First-principles data

| Formula | Symmetry | Case | Theory | Remark | Result |
|---|---|---|---|---|---|
| magnesium fluorotitanate (MgTiF6) | P-31c, No. 163 | - | r2SCAN | - | onset of strong absorption (10 per μm) 5.375 eV; reflectance at 589 nm 5.521 %; refractive index at 589 nm 1.614; extinction coefficient at 589 nm 0.000; refractive index at 193 nm 1.362; extinction coefficient at 193 nm 1.014 |
| Al4Co5NiTi2 | I4/mmm, No. 139 | ε_[001] = +1.5%, uniaxial | r2SCAN | - | lattice constant a 4.092 Å; lattice constant c 17.14 Å; density 6.444 g/cm³; mean distance to the nearest neighbour 2.483 Å; shortest distance from Ti to its first shell of neighbours 2.483 Å; longest distance from Ti to its first shell of neighbours 2.510 Å |
| CsK2O2Rh | I4/mmm, No. 139 | (001) biaxial strain, ε = +3% | r2SCAN | - | largest spin moment on one atom 1.399 μB; energy relative to the unstrained cell 5.981 meV/atom; mean in-plane stress, positive in tension 1.426 GPa |
| AuPRu | F-43m, No. 216 | - | PET-OMat-S (machine-learned potential) | without LO-TO splitting | top optical phonon 251 cm-1 |
| Au2InPd | P3m1, No. 156 | ε_[11-20] = -0.75%, uniaxial | LDA | - | density of states within about 0.2 eV of the Fermi level 0.381 states/eV per atom; mean Fermi velocity 7.236 10⁵ m/s |
| C2HfV2 | R-3m, No. 166 | ε_[11-20] = +1.5%, uniaxial | r2SCAN | - | density of states within about 0.2 eV of the Fermi level 0.392 states/eV per atom; energy relative to the unstrained cell 3.041 meV/atom; uniaxial stress, positive in tension 5.530 GPa |
| O8P2SnSr | C2/m, No. 12 | - | r2SCAN-L | doubtful: it includes the strain energy of another functional's geometry | energy of formation -2.44 eV/atom |
| Ba3Cu2O6Sr | C2, No. 5 | - | PBEsol+DMFT | - | largest lasting moment of a d shell in the paramagnet 0.033 μB; largest instantaneous moment of a d shell 0.866 μB |
| Cs2LiRhF6 | P-3m1 | - | PBEsol | - | shear modulus (Hill average) 10.07 GPa; Young's modulus (Hill average) 26.89 GPa; elastic constant C11 50.18 GPa; elastic constant C12 20.87 GPa; elastic constant C13 9.74 GPa |
| CoPd5 | P-62m | spins 120° spiral | BLYP | - | net moment 0.00 μB/atom |
| CrMg3N4 | C2/m, No. 12 | - | MACE-MPA-0 (machine-learned potential) | - | bulk modulus 110 GPa |
| C24H22N2O4 | P-1, No. 2 | - | rVV10 | doubtful: two programs disagree under rVV10 | mean electron mass 2.44 m_e |
| Sn2STe | Amm2 | - | HSE06 | - | calculated band gap 0.40 eV |
| HfS3SeTi | Pm, No. 6 | - | HSE06+D3 | - | lattice constant a 6.021 Å; lattice constant b 3.538 Å; lattice constant c 6.124 Å; density 5.110 g/cm³; mean distance to the nearest neighbour 2.465 Å; β of the conventional cell 90.10 ° |
| InAl3BAs5 | R3m | - | PET-MAD-S 1.6 (machine-learned potential) | - | volume 22.1 Å³/atom |
| lithium persulfide (LiS) | P63/mmc, No. 194 | (0001) biaxial strain, ε = +3% | HSE06 | - | volume 17.2 Å³/atom |